First-principles data

MgLa2Zn3Al4 (P-4m2), neutral Mg-on-Al antisite (site 2 of 3), 30-atom cell, from the pure elements
functional: PBEsol
formation energy: 0.49 eV

AlYN2 (Pna21)
functional: PBEsol
harmonic average of the effective mass of holes over crystal directions: 1.043 m_e
VRH shear modulus G: 52.41 GPa
Hill-averaged Young's modulus: 141.0 GPa
polycrystalline Poisson's ratio ν (Hill average): 0.345
polycrystalline longitudinal sound velocity: 7.095 km s⁻¹

ordered AlAs0.5Sb0.5 (Cm), neutral vacancy on the Al sublattice (V(Al)) (next to 2 Al, 4 As and 2 Sb), calculated in a cell of 32 atoms
functional: PBEsol
DOS near EF (about ±0.4 eV): 0.373 states/eV per atom

rock-salt DySe
functional: OFR2
net magnetization: 2.20 μB per atom

Li2H6PtO6 (P-3), 2D form, 1 monolayer
functional: r2SCAN
ionization potential: 4.93 eV

CrAl12, (001) film, about 8 Å thick, with Ga for the outermost Al
functional: r2SCAN
electron spin polarization in an energy window around EF: 8.77 %

TiPt6Ga (P4/mmm), neutral N interstitial, 32-atom cell
functional: HSE06
DOS near EF (about ±0.4 eV): 0.365 states/eV per atom

ZrSc2MgO (P2/m)
functional: HSE06
DOS near EF (about ±0.4 eV): 0.505 states/eV per atom

Sr4Mg3Zn2, (110) film, about 8 Å thick (on the ordered crystal's own axes), with Cd for the outermost Zn
functional: PBEsol
work function φ: 2.77 eV

P-AlTi3C, Zr-for-Ti substitution (Zr(Ti)), site fraction 1/24
functional: r²SCAN+D3(BJ)-ATM+SOC
DOS near EF (about ±0.4 eV): 0.629 states/eV per atom

ordered Sn0.2Ge0.6Si0.2 (Cm), N-for-Ge substitution (N(Ge)) (site 1 of 6), site fraction 1/18
functional: PBEsol+D3
remark: doubtful: it includes the strain energy of another functional's geometry
energy of substitution: 0.81 eV

Co3Ni8 (C2/m), (100) surface, 11.3 Å film
functional: LDA (VWN)
remark: doubtful: it includes the strain energy of another functional's geometry
surface energy per unit area: 3.07 J/m^2

W3Ni2N (P4132)
functional: PBEsol
DOS near EF (about ±0.4 eV): 0.573 states/eV per atom

1T-TiS2 (P-3m1), Hf substituting for Ti, 1 in 9
functional: rVV10
energy of substitution: -0.59 eV

Al2MgO4 (Cmcm), P-for-O substitution (P(O)) (next to 2 Al and 2 Mg), site fraction 1/40
functional: vdW-DF-cx
remark: doubtful
theoretical maximum gap around the Fermi energy: 2.052 eV

Zr3GeO8 (I-42m), Mo substituting for Zr (8-fold site), 1 in 6
functional: mBJ
total spin magnetic moment of the cell: 2 μB
maximum spin magnetic moment on a single atom: 1.695 μB

Al2Ni3Pt4 (C2/m), Au-for-Pt substitution (Au(Pt)) (next to 4 Al, 4 Ni and 4 Pt), site fraction 1/16
functional: r2SCAN
DOS near EF (about ±0.4 eV): 0.944 states/eV per atom

(11-20)-oriented V2TiHfN4 surface (R3m), 6.0 Å thin film
functional: r2SCAN
work function φ: 3.34 eV

TlCaTeI (R3m), neutral I interstitial (I(i)), calculated in a cell of 28 atoms
functional: DD-RSH-CAM
remark: doubtful: the k-mesh, or the interpolation on it, may be too coarse
total spin magnetic moment of the cell: 1 μB
maximum spin magnetic moment on a single atom: 0.336 μB

HoAsO4 (I41/amd)
functional: r2SCAN
net magnetization: 0.67 μB per atom

TiTaMo2 (P4mm), (110) surface, 8.9 Å film
functional: mBEEF
remark: doubtful: it includes the strain energy of another functional's geometry
surface energy per unit area: 2.46 J/m^2

Mg2SeI2 (P-3m1), 2D form, 3L
functional: HSE06+D3
mean nearest-neighbour (NN) spacing: 2.816 angstrom
out-of-plane distance between the outermost atoms: 27.11 angstrom
mean layer spacing: 10.31 angstrom

cubic perovskite BaNbO3 (Pm-3m), Rh substituting for Nb, 1 in 7
functional: r2SCAN
DOS near EF (about ±0.4 eV): 0.329 states/eV per atom

(010)-oriented Pd2Mg5Sr surface (Immm), 12.2 Å thin film
functional: mBEEF
theoretical band gap Eg: 0.00 eV

Mo3Ti (Immm)
functional: PBEsol
heat of formation: -0.15 eV per atom

Fe2Mo (P63/mmc)
functional: PBEsol+DMFT
largest paramagnetic-state d-shell local moment at long times: 0.561 μB
highest instantaneous on-site magnetic moment of the d electrons: 1.882 μB
quasiparticle mass enhancement: 1.594

(11-20)-oriented GaZr2C surface (R3m), 9.9 Å thin film
functional: PET-OMat-S (machine-learned potential)
surface energy per unit area: 1.63 J/m^2

BaIrIn2 (R3m), (11-20) surface, 4.7 Å film
functional: PBEsol
surface energy per unit area: 0.72 J/m^2

MgSn3O4 (C2/m), sheet, 1 layer
functional: r²SCAN+D3(BJ)
CBM depth below vacuum: 2.64 eV

MoV3Ta2 (R-3m), Zr-for-vanadium substitution (Zr(V)), site fraction 1/12
functional: SevenNet-l3i5 (machine-learned potential)
energy of substitution: 1.16 eV

CuBiSeTe, neutral Se-on-Cu antisite in a sheet, 32-atom cell
functional: LDA
remark: doubtful
work function φ: 5.00 eV

Al4InAsSb2P2 (Imm2)
functional: HSE06
mixing enthalpy with respect to Imm2 InAl4AsSb4 and Imm2 InAl4AsP4: 41.36 meV per atom